Calculated properties

## SrMgSF2 (P4mm)
r2SCAN shifted to the HSE06 gap results
refractive index n (λ → ∞): 1.77
high-frequency dielectric constant: 3.14
n at 589 nm: 1.81
double refraction at long wavelengths: 0.047
birefringence (λ = 589 nm): 0.054
Abbe number V_d: 32

## SnGeTe2 (Pm)
r2SCAN+rVV10 results
average Bader volume of Sn: 25.0 Å^3
average Bader volume of Ge: 22.9 Å^3
average Bader volume of Te: 36.3 Å^3

## Mn2P3 (C2/m)
DFT (r2SCAN) results
stiffness coefficient c11: 232 GPa
stiffness coefficient c12: 34.7 GPa
stiffness coefficient c13: -14.3 GPa
stiffness coefficient c22: 157 GPa
stiffness coefficient c23: 9.9 GPa
stiffness coefficient c33: 235 GPa

## Na7Ga2P5 (P21/m)
DFT (r2SCAN) results
E(VB) − E(VB−1): 0.21 eV

## VCr2Mn3 (P4/mmm)
DFT (r2SCAN) results
bulk modulus B: 92 GPa

## ScNbS4 (C2/m)
r2SCAN+rVV10 results
absorptance averaged over the solar spectrum in the opaque limit: 62 %
luminous transmittance of a 10 nm thick film: 35 %
width of the energy range where the principal components of Re ε differ in sign: 0.00 eV
average interband contribution to Im(ε) in the 800–2500 nm range: 5.2

## Co2VSi (Fm-3m)
r2SCAN+SOC results
orbital magnetic moment of cobalt with spins along the a axis: 0.022 μ_B
orbital magnetic moment of vanadium with spins along the a axis: 0.004 μ_B

## Y3MgIn4Te8 (R-3m)
r2SCAN+rVV10 results
yttrium 4d occupation number per atom: 1.9
indium 5s occupation number per atom: 1.8
E_F-referenced center of mass of the occupied In 5s partial DOS: -3.44 eV
indium 5p occupation number per atom: 1.2
tellurium 5s occupation number per atom: 1.7
E_F-referenced center of mass of the occupied Te 5s partial DOS: -11.01 eV

## KErTe2 (R-3m)
r2SCAN+rVV10 results
E(VB) − E(VB−1): 0.00 eV

## Na5Cr3F14 (P21/c)
r2SCAN+U results
stiffness coefficient c44: 30.4 GPa
stiffness coefficient c55: 31.8 GPa
stiffness coefficient c66: 21.6 GPa
stiffness coefficient c15: -4.0 GPa
stiffness coefficient c25: -3.0 GPa
stiffness coefficient c35: -3.0 GPa

## Ag2Mn3S6 (C2/m)
DFT (r2SCAN) results
stiffness coefficient c44: 4.8 GPa
stiffness coefficient c55: 19.9 GPa
stiffness coefficient c66: 38.6 GPa
stiffness coefficient c15: -14.1 GPa
stiffness coefficient c25: -0.5 GPa
stiffness coefficient c35: -21.3 GPa

## ScGaAl6 (Cmmm)
DFT (r2SCAN) results
width of the energy range where the principal components of Re ε differ in sign: 0.00 eV
average interband contribution to Im(ε) in the 800–2500 nm range: 66

## YPd2Ag (P4/mmm)
DFT (r2SCAN) results
average interband contribution to Im(ε) in the 800–2500 nm range: 32

## Ca4LaZn5 (P4/mmm)
DFT (r2SCAN) results
average Bader volume of Ca: 15.5 Å^3
average Bader volume of La: 25.6 Å^3
average Bader volume of Zn: 32.2 Å^3

## CuVS2 (R3m)
r2SCAN shifted to the HSE06 gap results
refractive index n (λ → ∞): 3.73
high-frequency dielectric constant: 13.9
n at 589 nm: 3.58
double refraction at long wavelengths: 0.485
birefringence (λ = 589 nm): 0.763
threshold energy for direct absorption of 1 per micrometer: 1.44 eV

## MgCrO(PO4) (C2/c)
r2SCAN+U results
zz component of the Mg electric-field-gradient tensor in its principal axis system: -5.08 ×10²¹ V/m²
EFG asymmetry (Mg): 0.22
magnitude of e²qQ/h at the Mg site: 24.4 MHz
highest zero-field quadrupole resonance frequency of the Mg nuclei: 7.26 MHz
zz component of the Cr electric-field-gradient tensor in its principal axis system: -15.0 ×10²¹ V/m²
EFG asymmetry (Cr): 0.25